Simulation summary

formula; symmetry; system; method; result
tetragonal Li3Cl2I; I4/mmm; -; r²SCAN; "lattice constant a 3.915 Å; density 2.950 g/cm³"
trigonal CdPd5Au3In3Sn3; P3; pair arrangement: intermediate; r²SCAN; shortest distance between the two Cd atoms 4.483 Å